Calculations on NiCuTe (F-43m, No. 216) (-3% equibiaxial strain in (001)) with DFT (r2SCAN) yield a density of 8.483 g/cm³, a mean distance to the nearest neighbour of 2.517 Å, a shortest distance from Ni to its first shell of neighbours of 2.517 Å, a longest distance from Ni to its first shell of neighbours of 2.517 Å and a strain normal to the (001) plane of 5.169 %.
With DFT (r2SCAN), we obtain for CaCd2GeSi (I4mm, No. 107) a density of 5.468 g/cm³, a mean distance to the nearest neighbour of 2.716 Å, a lattice constant a of 4.414 Å, a lattice constant c of 11.40 Å and a mean distance from the Cd site to its 4 nearest neighbours of 2.754 Å.
Calculations on LiAg3In2Cl6 (C2, No. 5) with DFT (r2SCAN) yield a density of 4.293 g/cm³, a mean distance to the nearest neighbour of 2.639 Å, a lattice constant a of 6.751 Å, a lattice constant b of 13.66 Å, a lattice constant c of 6.789 Å and a β of the conventional cell of 107.2 °.
With DFT (r2SCAN), we obtain for MgZr3Au2NiAl2 (Amm2, No. 38) a density of 8.200 g/cm³, a mean distance to the nearest neighbour of 2.638 Å, a lattice constant a of 4.098 Å, a lattice constant b of 11.67 Å, a lattice constant c of 6.813 Å and a mean distance from the Au site to its 9 nearest neighbours of 2.825 Å.
Calculations on TaIrPtZn (I-4m2, No. 119) with DFT (r2SCAN) yield a density of 17.56 g/cm³, a mean distance to the nearest neighbour of 2.742 Å, a lattice constant a of 3.991 Å, a lattice constant c of 7.524 Å and a mean distance from the Ir site to its 12 nearest neighbours of 2.769 Å.
With DFT (r2SCAN), we obtain for PtIrNi2Al4 (Pmm2, No. 25) a density of 9.867 g/cm³, a mean distance to the nearest neighbour of 2.496 Å, a lattice constant a of 2.932 Å, a lattice constant b of 4.201 Å, a lattice constant c of 8.371 Å and a mean distance from the Pt site to its 14 nearest neighbours of 2.757 Å.
Calculations on magnesia (MgO) (P63/m, No. 176) with DFT (r2SCAN) yield a density of 2.363 g/cm³, a mean distance to the nearest neighbour of 1.921 Å, a lattice constant a of 7.634 Å, a lattice constant c of 3.367 Å and a mean distance from the Mg site to its 4 nearest neighbours of 1.972 Å. As measured, MgO (periclase, Fm-3m) has a density of 3.6 g/cm³ (298 K).
Calculations on K5AgO2S (P4/mmm, No. 123) with DFT-PBEsol yield a density of 2.506 g/cm³, a mean distance to the nearest neighbour of 2.486 Å, a lattice constant a of 5.181 Å, a lattice constant c of 9.072 Å and a mean distance from the Ag site to its 2 nearest neighbours of 1.994 Å.
With hybrid DFT (HSE06), we obtain for ordered In0.25Ga0.25Al0.5Sb0.25As0.75 (Cm, No. 8) a density of 4.713 g/cm³, a mean distance to the nearest neighbour of 2.506 Å, a lattice constant a of 13.85 Å, a lattice constant b of 4.180 Å, a lattice constant c of 7.226 Å and a β of the conventional cell of 99.82 °.
Calculations on ordered Cs0.5Rb0.5LiS (P4mm, No. 99) with DFT (r2SCAN) yield a density of 3.292 g/cm³, a mean distance to the nearest neighbour of 2.823 Å, a lattice constant a of 4.428 Å, a lattice constant c of 7.625 Å and a mean distance from the Li site to its 4 nearest neighbours of 2.549 Å.
Calculations on Mg3Ag2In (P4/mmm, No. 123) with DFT (r2SCAN) yield a density of 5.726 g/cm³, a mean distance to the nearest neighbour of 2.903 Å, a lattice constant a of 3.311 Å, a lattice constant c of 10.68 Å and a mean distance from the Ag site to its 14 nearest neighbours of 3.081 Å.
With DFT (r2SCAN), we obtain for CaO2 (C2/c) a density of 3.154 g/cm³, a mean distance to the nearest neighbour of 1.790 Å, a lattice constant a of 6.768 Å, a lattice constant b of 3.636 Å, a lattice constant c of 6.996 Å and a β of the conventional cell of 118.2 °. When CaO2 (I4/mmm) is measured, the density is 3.23 g/cm³.
With DFT (r2SCAN), we obtain for Mg3GaC (Pm-3m, No. 221) a density of 3.065 g/cm³, a mean distance to the nearest neighbour of 2.369 Å, a lattice constant a of 4.376 Å and a mean distance from the C site to its 6 nearest neighbours of 2.188 Å.
Calculations on HfSn4Se9Te (P3m1, No. 156) with r2SCAN+rVV10 yield a density of 6.195 g/cm³, a mean distance to the nearest neighbour of 2.719 Å, a lattice constant a of 3.831 Å, a lattice constant c of 31.45 Å and a mean distance from the Sn site to its 6 nearest neighbours of 2.715 Å.
With hybrid DFT (HSE06), we obtain for SrPbSe2 (P4/mmm, No. 123) a density of 6.252 g/cm³, a mean distance to the nearest neighbour of 3.108 Å, a lattice constant a of 4.398 Å, a lattice constant c of 6.216 Å and a mean distance from the Pb site to its 6 nearest neighbours of 3.109 Å.
With rVV10, we obtain for antimony oxysulfide (Sb2OS2) (Cmc21, No. 36) a density of 4.851 g/cm³, a mean distance to the nearest neighbour of 2.376 Å, a lattice constant a of 3.872 Å, a lattice constant b of 15.18 Å, a lattice constant c of 7.539 Å and a mean distance from Sb to its nearest neighbour of 2.197 Å. In experiments on Sb2OS2 (kermesite, P-1), the density is 4.68 g/cm³.